Simulation summary

1. reaction Rh(EtCp)(cod)* → Rh(cyclo[C(CHCH3)CHCHCHCH])(cod)* + H* on Rh(211) precovered with 7.3 CO per nm², 1.78 nm² cell, cod: 1,5-cyclooctadiene: rev-vdW-DF2 (remark: the barrier may be too high, as the path starts above the reactants' lowest state) stretched C-H bond length in the TS geometry (bond breaking) 1.46 Å, imaginary frequency of the transition state (magnitude, rigid slab) 515 1/cm, net QTAIM charge on the adsorbate in the transition state 0.48 e, ZPE correction to the forward barrier -0.22 eV